Mo2 Si3 Ti1 in Amm2, -0.75% uniaxial strain along [010] by HSE => mean atomic volume 14.0 Å³/atom
ZnTiF6 in Fm-3m, -3% biaxial strain in the (001) plane by GGA-PBEsol => mean atomic volume 13.9 Å³/atom
InAlGa2S6 in Cm by r²SCAN => mean atomic volume 20.4 Å³/atom
MgCd3S2Se2 in R-3m by HISS => mean atomic volume 20.8 Å³/atom
Cu2 K2 S4 Th1 in C2/m by r²SCAN+D3(BJ) => mean atomic volume 22.6 Å³/atom
ordered Zr0.5Hf0.5N in P-6m2 by GGA-PBEsol => mean atomic volume 11.6 Å³/atom
L12 NiAu3 by LDA => mean atomic volume 15.1 Å³/atom
Au1 Ba1 Na1 Se1 Te1 in P2 by GGA-PBEsol => mean atomic volume 31.7 Å³/atom
Nb5 W2 in R-3m by GGA-PBEsol => mean atomic volume 16.9 Å³/atom
As1 B3 P1 Sb1 in P3m1, at 4 GPa by GGA-PBEsol => mean atomic volume 13.9 Å³/atom
Ca1 N1 Pd1 Si1 in P4/nmm by PET-OMAD-S (machine-learned potential) => mean atomic volume 15.5 Å³/atom
Au2 Ga2 La1 Zn1 in P-3m1 by r²SCAN+D3(BJ) => mean atomic volume 19.7 Å³/atom
Be2 Br6 Cs1 K1 in Cm, +1.5% biaxial strain in the (100) plane by r²SCAN => mean atomic volume 33.1 Å³/atom
ordered CaS0.5Se0.5 in P4/mmm, +0.75% biaxial strain in the (001) plane by r²SCAN => mean atomic volume 25.0 Å³/atom
BaScGeF in P4/nmm by SevenNet-0 (machine-learned potential) => mean atomic volume 25.2 Å³/atom
C2 Ge1 Ti3 in P63/mmc by r²SCAN+SOC => mean atomic volume 12.3 Å³/atom